[HSE06 ΔSCF on r2SCAN geometries] monoclinic ZrO2 (space group P21/c), Cl on O's site next to Sr on Zr's site, charge -1, on the O site with 3 Zr at 2.05 to 2.16 Å, atom: Cl with 4 Zr at 2.45 to 3.27 Å, 9 O at 2.60 to 3.02 Å and 1 Sr at 2.75 Å, part of the defect (remark: such values missed their lab check, which had only other elements): Cl 2p core-level binding energy shift relative to substitutional Cl on the O site in charge state +1 = -0.60 eV
[r2SCAN-D4//ωB97X-D3(BJ)] the gas-phase dissociative ionization e⁻ + PCl2(hmds) → PCl2⁺ + hmds + 2 e⁻, hmds: bis(trimethylsilyl)amido (remark: not checked against measurements): Eth (thermochemical, 0 K) = 12.02 eV
[r2SCAN+rVV10] single C atom adsorbed on Mo(211) (remark: this method missed its lab check on barriers; the slab's magnetism may be an artefact): Ea for hopping along the fast-diffusion direction = 1.020 eV, hopping barrier in the direction with the second-lowest diffusion barrier = 1.024 eV
[r2SCAN+rVV10] Al/H co-doped ZrO2 (antipolar o-phase, Pbca, 3.12% Al on cation sites, 1.56% H on anion sites), 0 GPa, Zr31AlO63H quasirandom supercell, single configuration: effective coordination number of aluminum = 5.8, average length of bonds to Al = 1.976 angstrom, effective coordination number of zirconium = 6.8, average length of bonds to Zr = 2.146 angstrom, effective coordination number of hydrogen = 3.0, average length of bonds to H = 2.120 angstrom
[HSE06 on r2SCAN+rVV10 geometries] Mg/Si co-substituted wurtzite Al0.67Sc0.33N with cation-site fractions of 4.17% Mg and 4.17% Si, cell relaxed to zero stress, single Al28Sc16Si2Mg2N48 SQS, lowest-energy polarization inversion path found with no imposed uniformity, 48 f.u.: computed bandgap energy (at the transition state) = 3.92 eV
[r2SCAN+rVV10] α phase of the clean GaAs(001)-c(4×4) surface, reaction Zn(C2H5)2(g) → ZnC2H5* + C2H5* (dissociative adsorption; ZnC2H5 goes to the As atom and C2H5 to the Ga atom) at the two atoms of one dimer (bare Ga and bare As), middle dimer of the dimer group, 1.28 nm² slab cell: change in zero-point energy on adsorption, before reaction = 0.01 eV, change in zero-point energy from the separated reactants to the product = 0.02 eV
[DD-r2SCAN] diamond-cubic germanium (space group Fd-3m), O interstitial defect adjacent to a N substitutional, net spin moment: 1 μB for charge 0, 0 μB for charge -1 (remark: such barriers missed their lab check, and real ones can be far lower): classical barrier for electron capture at charge state 0 (configuration-coordinate diagram) = 0.02 eV
[detailed balance with unit sticking on optB88-vdW//rev-vdW-DF2] Ni(iPr-dad)2 adsorbed on Al-terminated NiAl(100), iPr-dad: 1,4-diisopropyl-1,4-diazabutadiene (remark: the same calculation in rev-vdW-DF2 missed its lab check on binding energies): log10 of the rate constant for desorption in s⁻¹ at 200 °C = -10.6, log10 of the rate constant for desorption in s⁻¹ at 300 °C = -5.2, log10 of the rate constant for desorption in s⁻¹ at 400 °C = -1.4
[LAK ΔSCF on r2SCAN geometries] amorphous In-Ga mixed oxide with a molar In-to-Ga ratio of 1:2, In atom (with a share of the trapped electrons; neighbours O at 2.11, 2.23, 2.27 and 2.30 Å; nearest metal In at 2.82 Å; 4.13 Å from the defect) at interstitial H (charge -1; as a hydroxyl; nearest metals Ga at 2.5 Å, Ga at 2.6 Å, In at 2.7 Å, In at 3.2 Å and Ga at 3.2 Å) (remark: not checked against measurements; a learned potential made the glass; metals trap two of the electrons, and in HSE06 such forms are almost never as stable as charge +1; without the cell's charged background, about 0.2 eV higher per unit of positive charge): EB(In 3d) − ⟨EB(In 3d, defect-free film)⟩ = -0.38 eV
[ωB97M-V/SMD//B3LYP-D4] H2F3⁻-mediated Si–O bond scission in the SiO2 model cluster SiF3-OSiH3 in water, 3 additional explicit H₂O, etchant at 1 mol L⁻¹, associative reaction path (remark: this method missed its lab check): electronic energy of the second transition state relative to the separated reactants (Si-F forms and 4 H transfers) = -69.2 kJ/mol, electronic energy of TS3 (Si-O bond cleavage) relative to the separated reactants = -87.3 kJ mol⁻¹
[HSE06 hybrid DFT] interstitial H in non-crystalline SnO2, realization no. 1 of the 156-atom cell (remark: a learned potential made the glass; the activation energy is too high, to judge by measurements on In-Ga-Zn oxides): activation energy for long-range migration out of the deepest trap site, charge +1 = 1.36 eV
[HSE06 hybrid DFT] ferroelectric orthorhombic hafnium dioxide, N substituting for O adjacent to Al substituting for Hf, charge -1, spin 1/2, on the O site with 3 Hf at a mean 2.10 Å, about C1 symmetry, nucleus: Hf with 6 O at 2.02 to 2.31 Å and 1 N at 2.22 Å, 2.22 Å from the atom with the most spin, mean of 2 alike (remark: the electron may be partly the host's own; the isotropic part lacks core polarization): isotropic hyperfine coupling constant of ¹⁷⁷Hf = -20.0 MHz, dipolar ¹⁷⁷Hf hyperfine coupling constant T (A∥ = a_iso + 2T) = 0.63 MHz
[r2SCAN meta-GGA] cadmium(II) telluride (space group F-43m), under (001)[100] shear, all other stress components relaxed (remark: not checked against measurements): engineering shear strain at peak shear stress = 26.9 %
[DD-PBE0 on HSE06 geometries] hafnon (hafnium orthosilicate), Mn substituting for Hf, charge -2, spin 5/2, about D2d symmetry, nucleus: O with 1 Si at 1.60 Å, 1 Hf at 2.15 Å and 1 Mn at 2.17 Å, 2.17 Å from the atom with the most spin, mean of 4 alike: Fermi contact hyperfine coupling a_iso of ¹⁷O = -8.36 MHz, ¹⁷O dipolar hyperfine coupling T (A∥ = a_iso + 2T) = -1.11 MHz, eQV_zz/h at the ¹⁷O nucleus = -2.72 MHz, Voronoi spin population of the atom = 0.038 electrons
[r2SCAN meta-GGA] a-InGaZnO (In:Ga:Zn = 1:4:1), O atom (neighbours Ga at 1.83 Å (which has 5 O), Zn at 1.83 Å (4 O), Ga at 1.92 Å (3 O); 2.42 Å from the defect) at an O vacancy holding one H (charge -1; as H on metal; the missing O was bonded to 2 Ga and 1 Zn; nearest metals Ga at 1.5 Å, Ga at 1.5 Å, Zn at 2.1 Å, Zn at 3.5 Å and Zn at 3.6 Å) (remark: such values missed their lab check; a learned potential made the glass; metals trap two of the electrons, and in HSE06 such forms are almost never as stable as charge +1): ¹⁷O NMR quadrupolar coupling parameter C_Q = 3.70 MHz, asymmetry parameter of the nuclear quadrupole interaction = 0.32
[HSE06 hybrid DFT] BiSbTe3 (space group P2/m), Ca substituting for Sb, chemically ordered alloy: shortest Ca–Te separation, defect charge -1 = 3.16 angstrom, Δr(Ca) from the lattice site, q = -1 = 0.06 angstrom
[r2SCAN meta-GGA] c-boron monoarsenide, H interstitial defect, charge 0, C3v symmetry, local vibrational mode: the 3rd highest of 4, mostly of atoms other than the defect's H, in a phonon gap (remark: its lab check passed, but had no case like this; less sure, as it changed much with one k-point): ω_harm = 599 cm^-1, harmonic wavenumber with deuterium substituted for the hydrogen atom of the defect = 590 cm^-1
[rev-vdW-DF2] S in place of one N atom 4.3 Å below the TiN(100) surface: height of S relative to the top atomic plane of the clean surface = -4.23 angstrom, displacement Δr of S from its nominal lattice site = 0.06 angstrom, d_min(S–Ti) = 2.29 angstrom, Bader charge on S = -1.23 e, largest atomic displacement in the host lattice = 0.27 angstrom
[HSE06 on r2SCAN geometries] a-InGaZnO (In:Ga:Zn = 2:1:3), Zn atom (bonded to 3 O; 3.80 Å from the defect) at an O vacancy holding one H (charge +1; as H on metal; the missing O was bonded to 3 In and 1 Zn; nearest metals In at 2.0 Å, In at 2.1 Å, Zn at 2.5 Å, In at 2.6 Å and Zn at 3.2 Å) (remark: such values missed their lab check; a learned potential made the glass): electric quadrupole interaction constant C_Q(⁶⁷Zn) = 51.9 MHz
[PBEsol on HSE06 geometries] β-gallia (space group C2/m), Mg substituting for Ga adjacent to In substituting for Ga, charge 0, spin 1/2, on the Ga site with 6 O at a mean 2.00 Å and the Ga site with 6 O at a mean 2.00 Å, about C1 symmetry, nucleus: O with 2 Ga at 1.91 to 2.09 Å and 1 Mg at 2.13 Å, with the most spin: Fermi contact hyperfine coupling a_iso of ¹⁷O = -21.4 MHz, ¹⁷O dipolar hyperfine coupling T (A∥ = a_iso + 2T) = -76.0 MHz, eQV_zz/h at the ¹⁷O nucleus = -6.21 MHz, Voronoi spin population of the atom = 0.522 electrons
[r2SCAN+rVV10] amorphous InGaZnO4 surface model (OH coverage = 6.9 nm⁻²), gain peak (mostly the O-H stretch of OH bonded to two Zn) in the infrared difference spectrum (after less before, reacting groups only, field normal to the surface, 20 cm-1 line width) of the step O-H* + O-AlMe2* → (O)2AlMe* + CH4 (earlier: AlMe3 monomer binds at O-H and loses Me as CH4), slab model with a cell area of 1.2 nm² (remark: not checked against measurements; one small patch, and a learned potential made the glass; noisy force constants; the product may have lower forms): infrared intensity per cell of a single line as high as the gain peak = 15 km/mol
[HSE06 hybrid DFT] hexagonal gallium(III) nitride, Ga self-interstitial adjacent to In substituting for Ga, most stable configuration of each charge state (remark: not checked against measurements): E_f(strained) − E_f(unstrained) for q = +3 at EF = E_VBM, hydrostatic ΔV/V0 = -1.5% = 409 meV, E_f(strained) − E_f(unstrained) for q = +3 at EF = E_VBM, hydrostatic ΔV/V0 = +1.5% = -400 meV, formation energy at -2% (001) biaxial strain relative to the unstrained crystal, charge state +3, Fermi level at the valence band maximum = 1081 meV, formation energy at +2% (001) biaxial strain relative to the unstrained crystal, charge state +3, Fermi level at the valence band maximum = -599 meV, E_form(ε = -1%) − E_form(ε = 0), uniaxial σ ∥ [100], q = +3, EF = EV, lowest-energy orientation = 278 meV, E_form(ε = +1%) − E_form(ε = 0), uniaxial σ ∥ [100], q = +3, EF = EV, lowest-energy orientation = -89 meV
[r2SCAN meta-GGA] (101) platinum monosilicide surface (space group Pnma), MnP prototype, axis order b < a < c, 16.3-Å slab, 1×1 relaxation cell, cleavage between planes spaced 0.78 Å, Si termination on both surfaces (remark: in r2SCAN the structure is unstable, or nearly so, even before it's strained): work function = 5.07 eV [lab value: PtSi (Pnma): work function 5.4 eV (300 K)]
[unimolecular rate theory on r2SCAN-D4//PBE0-D3(BJ)] gaseous Ni(CH2CHCH2)Cp, 10 Pa partial pressure, N2 buffer gas at 100 Pa (remark: the same calculation in ωB97M-V missed its lab check on main-group rates; the fastest channel needs a change of spin, so may be far slower): log10 of the upper limit to the total single-step unimolecular decomposition rate in s⁻¹ at 100 °C = -20.3, log10 of the upper limit to the total single-step unimolecular decomposition rate in s⁻¹ at 200 °C = -11.7, log10 of the upper limit to the total single-step unimolecular decomposition rate in s⁻¹ at 300 °C = -6.1, log10 of the upper limit to the total single-step unimolecular decomposition rate in s⁻¹ at 400 °C = -2.2
[r2SCAN meta-GGA] Co at the Σ9 (221)[1-10] symmetric tilt grain boundary in fcc Ir, one solute atom per 0.89 nm² (remark: only its sign was checked against measurements): Rice-Wang strengthening energy per solute atom (positive = strengthening, negative = embrittling), solute in its most stable site on either fracture surface = -0.32 eV, ΔW_sep per unit area with the solute on its preferred fracture surface, at the most stable site = -0.06 J/m^2
[HSE06 on r2SCAN geometries] anatase-phase TiO2 (space group I41/amd) with 6.25% of the Ti atoms replaced by Zr (1.8×10²¹ cm⁻³), periodically doped with neutral impurities, r2SCAN cell parameters from before doping, excluding SOC (remark: not checked against measurements): number of free carriers per dopant atom in the host bands = 0.00, computed host bandgap before doping = 3.605 eV, computed lowest unoccupied minus highest occupied band energy in the doped supercell over the k-point set = 3.639 eV
[r2SCAN on HSE06 geometries] beta-trisilicon tetranitride (space group P63/m), Ti substituting for Si adjacent to C substituting for Si, charge -1, spin 1/2, about Cs symmetry, nucleus: Ti with 5 N at 1.93 to 2.42 Å, part of the defect and with the most spin: Voronoi spin population of the atom = 0.842 electrons
[harmonic transition-state theory on RPBE//rev-vdW-DF2] reaction Ni(CH2CHCH2)(Cp)* → Ni(CH2CHCH2)* + (Cp)* on Ni-terminated δ-Ni2Si(100) (axes b < a < c) precovered with 2.9 N(CH3)2 per nm², periodic surface cell of 1.05 square nanometres (remark: the layer rearranges into a higher form than its reference, and a lower one may exist; an adsorbate's ring lies on the surface, and has nearly left its metal; the barrier may be too high, as the path starts above the reactants' lowest state; may be too fast, as any rise to the separated fragments isn't counted; the reactant is unbound in this method, so this means little): log10 of the forward rate constant in s⁻¹ at 200 °C = 3.6, log10 of the forward rate constant in s⁻¹ at 300 °C = 5.3, log10 of the forward rate constant in s⁻¹ at 400 °C = 6.5
[ωB97X-D3(BJ)] gaseous P(OH)(OiPr)2⁻, doublet, in loosely held pieces, anion of: hydroxydiisopropoxyphosphine: Hirshfeld charge on P = -0.06 e, unpaired spin population on phosphorus from Hirshfeld analysis = 0.69
[RPBE ΔSCF on r2SCAN+rVV10 geometries] pristine platinum (111) substrate, Xe atom (bonded to Pt of the surface) of reacted XeF2 (split into Xe (on Pt) and 2 × F (on Pt)), θ = 0.94 nm⁻² (remark: not checked against measurements; other products may be lower): XPS chemical shift of Xe 3d5/2 vs. Xe bonded to 2 F in XeF2(g) (adsorbate-free surface work function added) = -5.12 eV
[HSE06 hybrid DFT] ordered Hf0.5Zr0.5O2 (space group Pc), C substituting for O adjacent to C substituting for O, ordered phase of the alloy, minimum-energy defect configuration at each q (remark: not checked against measurements): E_f(strained) − E_f(unstrained) for q = +2 at EF = E_VBM, hydrostatic ΔV/V0 = -1.5% = 148 meV, E_f(strained) − E_f(unstrained) for q = +2 at EF = E_VBM, hydrostatic ΔV/V0 = +1.5% = -158 meV, formation energy at -2% (001) biaxial strain relative to the unstrained crystal, charge state +2, Fermi level at the valence band maximum = 199 meV, formation energy at +2% (001) biaxial strain relative to the unstrained crystal, charge state +2, Fermi level at the valence band maximum = -207 meV, ΔEf (q = +2, EF = E_VBM) at -1% strain under uniaxial stress along [100] = 3 meV, ΔEf (q = +2, EF = E_VBM) at +1% strain under uniaxial stress along [100] = -1 meV
[r2SCAN meta-GGA] glassy In2O3, In atom (bonded to 5 O; 3.14 Å from the defect) at interstitial H (charge -1; as a hydroxyl; nearest metals In at 2.5 Å, In at 2.6 Å, In at 2.8 Å, In at 2.8 Å and In at 3.0 Å) (remark: such values missed their lab check, which had only other elements; a learned potential made the glass; it may ionize in a larger cell; metals trap two of the electrons, and in HSE06 such forms are almost never as stable as charge +1; includes a lasting rearrangement of the glass): C_Q(¹¹⁵In) = -227 MHz, asymmetry parameter of the nuclear quadrupole interaction = 0.45